First-principles data

rev-vdW-DF2 gives adsorbed atomic C on Al-terminated RuAl(100) a nearest-neighbour C_ads–Al_surf distance of 2.06 Å and a nearest-neighbour C_ads–Ru_surf distance of 2.40 Å.
DFT-PBEsol gives the band of the Si-O stretch of O bonded to Mo and Si (one mode per cell) at the reacting site after the step O-H* + Mo(NtBu)2(NMe2)2 → O-Mo(NtBu)2(NMe2)* + HNMe2 on hydroxylated (101) face of α-cristobalite SiO2 with 4.9 OH nm⁻² present as single silanols (1.6 nm² cell) (remark: not checked against measurements; the product may have lower forms; rough, from few k-points) a total in-plane IR intensity per cell (both components added) of 160 km/mol.
HISS + one-dimensional multiphonon theory with HSE06 coupling gives Re replacing Zr (ReZr) in monoclinic O2Zr (net spin 3 μB at charge 0 and 2 μB at charge -1) (remark: near or past the s-wave limit, so it only shows fast capture; such values missed their lab check badly, and real capture can be far faster) a σn (direct multiphonon, 300 K, q = 0) of 2.8e-14 cm².
DFT-r2SCAN predicts that a Ga atom (bonded to 4 O; 3.34 Å from the defect) at an O vacancy (charge +2; the missing O was bonded to 1 In, 1 Ga and 2 Zn; nearest metals In at 2.4 Å, Zn at 2.4 Å, Ga at 2.6 Å, Zn at 3.0 Å and Zn at 3.2 Å) in amorphous InGaZnO4 quenched at 270 K/ps (remark: such values missed their lab check; a learned potential made the glass) has a ⁷¹Ga quadrupolar coupling constant C_Q of 26.8 MHz and an asymmetry parameter η of the electric field gradient tensor of 0.48.